1. CdS (space group P63mc), wurtzite structure, in tension along [10-10], other stresses relaxed: r2SCAN Young's modulus (at small strain) 48 GPa
2. copper (space group Fm-3m), stretched along [211], otherwise unconstrained: r2SCAN Young's modulus (at small strain) 159 GPa
3. zirconium(IV) oxide (space group P4₂/nmc), tetragonal phase, tensile loading in the [110] direction, all other stress components relaxed: r2SCAN Young's modulus (at small strain) 430 GPa
4. WC (space group P-6m2), WC-type structure, in compression along [10-10], other stresses relaxed: r2SCAN Young's modulus (at small strain) 642 GPa